Relaxed structures from a DFT study of C on As's site next to interstitial Li in GaAs (F-43m)

They can include metastable forms, forms that only their symmetry keeps from distorting, and reference structures, such as a clean host or a free molecule. Many lattices were held, and may come from another functional. Learned potentials proposed many of the starting structures, and made any amorphous part.

A supercell with the defect (107 As, 1 C, 108 Ga and 1 Li atoms), relaxed in r2SCAN:
217
Lattice="0 0 -17.0037 17.0042 0 0 0 -17.0043 0" pbc="T T T"
Ga 0.01 -16.996 -16.999
Ga 5.677 -16.999 -16.995
Ga 11.336 -17.001 -17
Ga 14.167 -14.17 -17
Ga 2.877 -14.137 -16.999
Ga 0.001 -11.332 -16.997
Ga 14.165 -8.511 -16.995
Ga 0 -5.674 -17.001
Ga 11.303 -5.711 -16.999
Ga 2.84 -2.834 -17.001
Ga 8.498 -2.835 -16.996
Ga 14.162 -2.844 -16.999
Li 5.773 -8.608 -16.899
Ga 5.907 -11.222 -16.765
Ga 8.387 -8.741 -16.765
As 1.438 -15.566 -15.59
As 7.086 -15.576 -15.586
As 12.723 -15.557 -15.582
As 15.587 -12.752 -15.586
As 4.309 -12.709 -15.583
As 9.835 -12.67 -15.578
As 1.427 -9.924 -15.582
C 7.047 -9.881 -15.625
As 12.742 -9.921 -15.585
As 9.875 -7.143 -15.583
As 15.586 -7.088 -15.586
As 1.429 -4.263 -15.588
As 7.09 -4.261 -15.582
As 12.732 -4.272 -15.59
As 4.254 -1.416 -15.586
As 9.918 -1.417 -15.586
As 15.583 -1.413 -15.587
As 4.299 -7.133 -15.533
Ga 8.249 -11.083 -14.423
Ga 5.907 -8.741 -14.285
Ga 2.838 -17 -14.17
Ga 8.498 -16.999 -14.174
Ga 14.155 -16.989 -14.173
Ga 0.005 -14.167 -14.171
Ga 5.67 -14.158 -14.154
Ga 11.281 -14.115 -14.18
Ga 2.857 -11.343 -14.163
Ga 14.165 -11.332 -14.174
Ga 0.001 -8.509 -14.174
Ga 11.325 -8.504 -14.154
Ga 8.509 -5.691 -14.163
Ga 14.166 -5.672 -14.17
Ga 0.003 -2.837 -14.17
Ga 5.676 -2.835 -14.174
Ga 11.333 -2.839 -14.171
Ga 2.841 -5.675 -14.146
As 4.253 -15.587 -12.751
As 9.911 -15.575 -12.761
As 15.585 -15.583 -12.756
As 1.422 -12.752 -12.754
As 7.094 -12.67 -12.837
As 12.741 -12.745 -12.761
As 4.309 -9.923 -12.797
As 9.835 -9.928 -12.837
As 15.587 -9.92 -12.754
As 1.42 -7.095 -12.753
As 7.089 -7.143 -12.797
As 12.753 -7.087 -12.751
As 4.261 -4.254 -12.753
As 9.918 -4.256 -12.754
As 15.586 -4.253 -12.755
As 1.419 -1.416 -12.755
As 7.086 -1.417 -12.754
As 12.749 -1.415 -12.756
Ga 8.492 -14.115 -11.391
Ga 11.281 -11.326 -11.391
Ga 2.877 -8.507 -11.369
Ga 5.673 -5.711 -11.369
Ga 5.672 -17.001 -11.337
Ga 11.329 -16.996 -11.343
Ga 2.836 -14.172 -11.334
Ga 14.162 -14.163 -11.343
Ga 5.669 -11.352 -11.348
Ga 0.005 -11.335 -11.339
Ga 8.518 -8.504 -11.348
Ga 14.167 -8.506 -11.337
Ga 0.001 -5.671 -11.337
Ga 11.338 -5.67 -11.334
Ga 2.837 -2.835 -11.337
Ga 8.501 -2.839 -11.339
Ga 14.169 -2.831 -11.338
Ga 17.002 0.002 -11.338
As 1.416 -15.587 -9.919
As 7.09 -15.557 -9.95
As 12.75 -15.584 -9.922
As 4.253 -12.755 -9.919
As 9.911 -12.745 -9.931
As 15.585 -12.75 -9.923
As 1.438 -9.916 -9.94
As 7.086 -9.921 -9.93
As 12.723 -9.924 -9.949
As 4.257 -7.091 -9.922
As 9.921 -7.087 -9.919
As 15.588 -7.089 -9.92
As 1.418 -4.252 -9.92
As 7.082 -4.273 -9.94
As 12.753 -4.25 -9.919
As 4.255 -1.417 -9.92
As 9.916 -1.415 -9.923
As 15.586 -1.416 -9.92
Ga 8.499 -16.989 -8.518
Ga 14.168 -17.002 -8.505
Ga 5.672 -14.17 -8.505
Ga 11.329 -14.163 -8.511
Ga 17.002 -14.168 -8.504
Ga 2.838 -11.336 -8.507
Ga 8.498 -11.332 -8.508
Ga 14.155 -11.333 -8.518
Ga 0.01 -8.506 -8.511
Ga 5.677 -8.511 -8.507
Ga 11.336 -8.506 -8.505
Ga 2.838 -5.672 -8.505
Ga 8.502 -5.672 -8.507
Ga 14.171 -5.67 -8.502
Ga 0 -2.834 -8.503
Ga 5.673 -2.844 -8.511
Ga 11.334 -2.831 -8.504
Ga 2.836 0 -8.502
As 4.255 -15.587 -7.085
As 9.916 -15.583 -7.087
As 15.586 -15.586 -7.086
As 1.418 -12.751 -7.086
As 7.086 -12.752 -7.085
As 12.749 -12.75 -7.087
As 4.254 -9.92 -7.086
As 9.918 -9.92 -7.085
As 15.583 -9.919 -7.089
As 1.42 -7.088 -7.085
As 7.086 -7.088 -7.086
As 12.753 -7.089 -7.085
As 4.254 -4.254 -7.085
As 9.917 -4.253 -7.086
As 15.588 -4.252 -7.085
As 1.418 -1.417 -7.085
As 7.085 -1.413 -7.089
As 12.752 -1.416 -7.086
Ga 5.673 -16.996 -5.658
Ga 2.837 -14.169 -5.667
Ga 8.501 -14.167 -5.663
Ga 14.169 -14.168 -5.671
Ga 0.003 -11.336 -5.665
Ga 5.675 -11.332 -5.667
Ga 11.333 -11.335 -5.663
Ga 2.84 -8.505 -5.668
Ga 8.498 -8.509 -5.667
Ga 14.162 -8.506 -5.658
Ga 0 -5.671 -5.668
Ga 5.671 -5.674 -5.668
Ga 11.335 -5.671 -5.667
Ga 2.837 -2.834 -5.668
Ga 8.502 -2.838 -5.665
Ga 14.17 -2.834 -5.668
Ga 0 0.001 -5.668
Ga 11.334 0.002 -5.671
As 12.753 -15.587 -4.252
As 1.417 -4.251 -4.251
As 15.587 -1.417 -4.25
As 1.418 -15.586 -4.25
As 7.082 -15.566 -4.23
As 4.261 -12.753 -4.249
As 9.918 -12.753 -4.246
As 15.586 -12.751 -4.25
As 1.429 -9.918 -4.239
As 7.09 -9.925 -4.242
As 12.732 -9.916 -4.23
As 4.251 -7.085 -4.249
As 9.919 -7.095 -4.248
As 15.587 -7.088 -4.249
As 7.084 -4.263 -4.239
As 12.752 -4.252 -4.25
As 4.254 -1.417 -4.249
As 9.917 -1.416 -4.25
Ga 2.838 -17.001 -2.83
Ga 8.502 -17 -2.83
Ga 0.001 -14.169 -2.831
Ga 11.338 -14.172 -2.832
Ga 5.673 -14.137 -2.791
Ga 2.841 -11.36 -2.827
Ga 8.509 -11.343 -2.812
Ga 14.166 -11.336 -2.83
Ga 0 -8.505 -2.828
Ga 5.668 -8.502 -2.838
Ga 11.303 -8.507 -2.791
Ga 2.834 -5.668 -2.834
Ga 8.526 -5.675 -2.827
Ga 14.167 -5.672 -2.83
Ga 0 -2.834 -2.831
Ga 5.671 -2.834 -2.828
Ga 11.335 -2.835 -2.831
Ga 14.171 0 -2.832
As 4.257 -15.585 -1.412
As 9.921 -15.587 -1.415
As 15.588 -15.587 -1.414
As 1.42 -12.753 -1.407
As 12.753 -12.755 -1.415
As 7.089 -12.709 -1.359
As 4.299 -9.973 -1.37
As 9.875 -9.923 -1.359
As 15.586 -9.92 -1.414
As 1.419 -7.086 -1.417
As 7.139 -7.133 -1.37
As 12.751 -7.091 -1.412
As 4.251 -4.253 -1.417
As 9.919 -4.254 -1.407
As 15.587 -4.254 -1.414
As 1.42 -1.417 -1.414
As 7.086 -1.416 -1.414
As 12.753 -1.417 -1.414
Ga 8.518 -14.159 0.001
Ga 11.324 -11.352 0.001
Ga 2.831 -8.502 0
Ga 5.668 -5.665 0
